First-principles data

1. RbCdScSe3 (P21/m): r2SCAN+rVV10 principal component of the electric field gradient at the rubidium site -1.61 ×10²¹ V/m², asymmetry parameter of the electric field gradient at Rb 0.57, magnitude of e²qQ/h at the Rb site 5.20 MHz, highest ν_NQR(Rb) 2.74 MHz, principal component of the electric field gradient at the cadmium site -4.97 ×10²¹ V/m², asymmetry parameter of the electric field gradient at Cd 0.47
2. CoSn(PO4)2 (P21/m): r2SCAN+U average volume per atom 11.9 Å3/atom
3. Ca4MnNb3N8 (R-3m): r2SCAN E_form -1.25 eV/atom
4. Ta2BC (Cmcm): r2SCAN bare conduction-electron plasma energy E_p 5.16 eV, lowest principal unscreened plasma frequency 4.99 eV, lowest bulk plasmon energy 23.34 eV, solar absorptivity of the opaque material 45 %, daylight transmittance of a 10 nm film 27 %, spectral width of the indefinite-permittivity range 0.00 eV